r2SCAN predicts that FeIr₃U₂ in P6₃/mmc, #194 has a calculated bandgap energy of 0.0 eV.